Computed values

At the GGA-PBEsol level, a cadmium substitutional on copper (Cd$_\text{Cu}$) in Ag1 Cu1 La1 Y1 (space group P4mm, no. 99) (1 in 8) shows a DOS within ~0.4 eV of E$_F$ of 0.878 states/eV per atom.
According to SevenNet-0 (machine-learned potential), the (100) surface of HfPd4In3 (space group I4/mmm) (11.6 Å film) has a specific surface energy of 0.80 J m⁻².
At the DFT-LDA level, the Cu1 Sn4 (100) surface (space group P4/nbm, no. 125) (12.6 Å film) (remark: doubtful: this method may have relaxed the cell to another structure than the given one) shows a specific surface energy of 0.72 J m⁻².
At the BLYP level, the Bi1 Hf1 Zr1 (010) surface (space group Pnma, no. 62) (7.8 Å film) shows a calculated E$_{gap}$ of 0.00 eV.
According to HSE, an oxygen substitutional on phosphorus (O$_\text{P}$) in In3 N1 P2 (space group I$\bar{4}$m2, no. 119) (1 in 10) has a calculated highest occupied to lowest unoccupied eigenvalue gap of 0.000 eV.
At the HSE level, a phosphorus substitutional on sulfur (P$_\text{S}$) in ordered Mg$_{0.5}$Zn$_{0.5}$S$_{0.25}$Te$_{0.75}$ (space group Pm, no. 6) (1 in 4) shows a substitutional energy of 2.82 eV.
At the r²SCAN+D4 level, the (010) surface of AgAlS2 (space group Pna21) (15.7 Å film) (remark: doubtful: it includes the strain energy of another functional's geometry) shows a specific surface energy of 0.64 J m⁻².
At the r²SCAN level, ordered Mg$_{0.75}$Zn$_{0.25}$CN$_2$ (space group R$\bar{3}$m, no. 166) shows a ΔH$_{mix}$ relative to MgCN$_2$ (R$\bar{3}$m) and ZnCN$_2$ (R$\bar{3}$m) of 0.683 meV per atom.